Computed values

rev-vdW-DF2 gives the step Al(C<sub>2</sub>H<sub>5</sub>)<sub>2</sub>* + CuCl* → Al(C<sub>2</sub>H<sub>5</sub>)<sub>2</sub>Cl* + Cu* on θ-CuAl<sub>2</sub>(101) terminated by Al/Cu (remark: the saddle is only one stage's, and another may be higher; DFT didn't follow the whole path) a Cu-Cl separation at the saddle point for the dissociating bond of 2.96 angstrom, a transition-state Al–Cl distance for the bond being formed of 2.56 angstrom, an imaginary frequency of the transition state (magnitude, rigid slab) of 39 1/cm, a q<sub>ads</sub>(TS), net Bader charge of -1.14 e and a ZPVE correction to the forward barrier height of 0.00 eV.